## SiB$_4$CO$_6$ [F$\bar{4}$3m]
r2SCAN results
net magnetic moment: 0.00 μB per atom

## InZr$_2$TiN$_5$ [P2$_1$]
r2SCAN results
net magnetic moment: 0.00 μB per atom

## RhTiS$_3$ [P1]
r2SCAN+rVV10 results
remark: the magnetic order is undecided
net magnetic moment: 0.01 μB per atom

## Cu$_2$SiTe$_3$ [Imm2]
r2SCAN+rVV10 results
net magnetic moment: 0.00 μB per atom